harmonic transition-state theory on RPBE//rev-vdW-DF2 run on surface step SiH3OC(CH3)(CHC(CH3)(O))* → SiH2OC(CH3)(CHC(CH3)(O))* + H* on the Mo(110) surface (remark: it probably has a faster way to split) finished: base-10 logarithm of the per-site reverse rate constant in s⁻¹ at 300 °C and unit coverages = 10.7, log10 of the reactive sticking probability at 300 °C = 0.0
harmonic transition-state theory on r2SCAN+rVV10//rev-vdW-DF2 run on the reaction SiHCH3* → SiCH3* + H* on Ru(0001) (remark: the same calculation in rev-vdW-DF2 missed its lab check on barriers) finished: base-10 logarithm of the per-site reverse rate constant in s⁻¹ at 300 °C and unit coverages = 10.8
harmonic transition-state theory on rev-vdW-DF2 run on SiFCH3* → CH3* + SiF* on Si-terminated tetragonal MoSi2(112) (remark: this method missed its lab check on barriers; the surface itself rearranges) finished: base-10 logarithm of the per-site reverse rate constant in s⁻¹ at 300 °C and unit coverages = 1.7
harmonic transition-state theory on r2SCAN+rVV10//rev-vdW-DF2 run on H loss from adsorbed CH2NH2 to give CHNH2* and H* on β-Mo2N(001) with Mo/N termination (remark: the same calculation in rev-vdW-DF2 missed its lab check on barriers) finished: base-10 logarithm of the per-site reverse rate constant in s⁻¹ at 300 °C and unit coverages = 6.7